| compound | symmetry | method | result |
|---|---|---|---|
| tetragonal Y2Pt3AgSn4 | P-4m2 | r2SCAN | elastic constant C11 135 GPa; elastic constant C12 81.9 GPa; elastic constant C13 111 GPa; elastic constant C33 158 GPa; elastic constant C44 16.1 GPa; elastic constant C66 28.0 GPa |
| orthorhombic ZnPdPt2O6 | Cmmm | r2SCAN | elastic constant C44 11.7 GPa; elastic constant C55 68.0 GPa; elastic constant C66 108 GPa |
| monoclinic FeOF | P2_1/c | r²SCAN+U | elastic constant C11 240 GPa; elastic constant C12 115 GPa; elastic constant C13 97.9 GPa; elastic constant C22 177 GPa; elastic constant C23 96.1 GPa; elastic constant C33 190 GPa |
| monoclinic Ba2GaSnN | P2_1/m | r²SCAN+rVV10 | elastic constant C44 27.7 GPa; elastic constant C55 22.6 GPa; elastic constant C66 20.7 GPa; elastic constant C15 4.7 GPa; elastic constant C25 1.0 GPa; elastic constant C35 6.9 GPa |
| orthorhombic Nb12SnSb3 | Pmmm | r2SCAN | elastic constant C44 62.4 GPa; elastic constant C55 63.6 GPa; elastic constant C66 63.0 GPa |
| triclinic Sr4ZrN4 | P-1 | r2SCAN | elastic constant C44 24.9 GPa; elastic constant C55 29.6 GPa; elastic constant C66 35.1 GPa; elastic constant C14 7.0 GPa; elastic constant C15 12.3 GPa; elastic constant C16 -1.6 GPa |
| Y5Mg4Zr | P4/mmm | r2SCAN | elastic constant C11 68.4 GPa; elastic constant C12 28.1 GPa; elastic constant C13 40.7 GPa; elastic constant C33 56.8 GPa; elastic constant C44 47.6 GPa; elastic constant C66 35.4 GPa |
| C14H8AgN3O3 | P-1 | r²SCAN+rVV10 | elastic constant C44 4.7 GPa; elastic constant C55 4.7 GPa; elastic constant C66 9.3 GPa; elastic constant C14 -0.5 GPa; elastic constant C15 1.1 GPa; elastic constant C16 -8.0 GPa |
| monoclinic Nb5W5Mo2 | C2/m | r2SCAN | elastic constant C44 130 GPa; elastic constant C55 76.9 GPa; elastic constant C66 78.9 GPa; elastic constant C15 -0.4 GPa; elastic constant C25 4.0 GPa; elastic constant C35 -6.1 GPa |
| orthorhombic Sr2AgF6 | Cmce | r2SCAN | elastic constant C11 123 GPa; elastic constant C12 48.6 GPa; elastic constant C13 48.6 GPa; elastic constant C22 101 GPa; elastic constant C23 47.0 GPa; elastic constant C33 102 GPa |
| monoclinic Zn2(O2)F4 | C2/m | r²SCAN+rVV10 | elastic constant C11 106 GPa; elastic constant C12 42.2 GPa; elastic constant C13 16.0 GPa; elastic constant C22 104 GPa; elastic constant C23 16.4 GPa; elastic constant C33 26.2 GPa |
| monoclinic Ta2WS6 | C2/m | r²SCAN+rVV10 | elastic constant C46 16.8 GPa |
| RbAgThS3 | Cmcm | r²SCAN+rVV10 | elastic constant C11 95.5 GPa; elastic constant C12 19.9 GPa; elastic constant C13 16.4 GPa; elastic constant C22 37.3 GPa; elastic constant C23 16.3 GPa; elastic constant C33 114 GPa |
| B2 PrHg | - | r2SCAN | elastic constant C11 78.4 GPa; elastic constant C12 51.9 GPa; elastic constant C44 22.9 GPa |
| orthorhombic Rb2Ni3S4 | Fmmm | r2SCAN | elastic constant C44 5.0 GPa; elastic constant C55 12.0 GPa; elastic constant C66 16.4 GPa |
| CaTi2Ir2 | I4/mmm | r2SCAN | elastic constant C11 160 GPa; elastic constant C12 132 GPa; elastic constant C13 109 GPa; elastic constant C33 215 GPa; elastic constant C44 36.4 GPa; elastic constant C66 53.4 GPa |